Computed values

DFT (r2SCAN) run on Mo self-diffusion in bulk bcc Mo (remark: this method missed its lab check) finished: migration barrier of the Mo vacancy = 1.35 eV, migration barrier of the Mo self-interstitial = 0.04 eV